Simulation summary

| Crystal | Space group | System | Functional | Remark | Result |
|---|---|---|---|---|---|
| VMoNb$_{2}$S$_{8}$ | Pmm2, no. 25 | neutral Mo antisite on the Nb site (site 1 of 2), cell size N$_{atoms}$ = 24 | OFR2 | - | density of states within about 0.4 eV of the Fermi level 0.329 states/eV per atom; spin polarisation near the Fermi level -22.50 %; net spin moment of the cell 3.723 μB; largest spin moment on one atom 1.143 μB |
| SnPt$_{2}$La$_{2}$ | P2/m, no. 10 | - | r2SCAN | - | lattice constant a 4.329 Å; lattice constant b 3.876 Å; lattice constant c 7.829 Å; density 10.35 g/cm³; mean distance to the nearest neighbour 2.895 Å; mean distance from Pt to its 9 nearest neighbours 3.028 Å |
| SnIn$_{9}$Mg$_{2}$ | P4/mmm, no. 123 | neutral vacant In site (site 2 of 4), cell size N$_{atoms}$ = 24 | r2SCAN | - | mean outward shift of the defect site's first shell of neighbours -0.074 Å; largest shift of a host atom 0.202 Å |
| PdAu3In2 | C2/m | (100) surface, 11.9 Å film | LDA | - | computed band gap 0.00 eV |
| ordered InP$_{0.5}$As$_{0.5}$ | P3m1, no. 156 | Sb incorporated on the P sublattice (site 3 of 4), 1-in-12 replacement | HSE06 | doubtful: it includes the strain energy of another functional's geometry | substitution energy 0.39 eV |
| Fe3Si | Fm-3m | V substituting for Fe (next to 8 Fe), 1 in 24 | PBEsol | - | density of states within about 0.4 eV of the Fermi level 0.865 states/eV per atom; spin polarisation near the Fermi level 29.58 %; net spin moment of the cell 30.61 μB; largest spin moment on one atom 2.511 μB |
| Sn$_{2}$Zn$_{2}$Ca | P4/nmm, no. 129 | - | PBEsol | - | density of states within about 0.4 eV of the Fermi level 0.240 states/eV per atom |
| Pt$_{2}$ScSi$_{2}$ | P4/nmm, no. 129 | Ni incorporated on the Si sublattice (4-fold site), 1-in-16 replacement | HSE06 | - | density of states within about 0.4 eV of the Fermi level 0.371 states/eV per atom |
| CuMg$_{4}$O$_{5}$ | I4/mmm, no. 139 | (110) surface, 8.4 Å thin film | PBEsol | doubtful | surface energy 0.91 J/m² |
| CoNb$_{2}$ | I4/mcm, no. 140 | (101) surface, 7.7 Å thin film | PBEsol | - | surface energy 2.85 J/m² |
| Y3Co2Sn3 | P-1 | Pb substituting for Sn (3-fold site), 1 in 12 | PBEsol | - | substitution energy 0.81 eV |
| SnSc$_{3}$O | P4/mbm, no. 127 | (100) surface, 9.2 Å thin film | r2SCAN | - | surface energy 1.31 J/m² |